BEEF-vdW run on Au4Cs6BrCl (I4/mmm) finished: theoretical direct band gap = 1.961 eV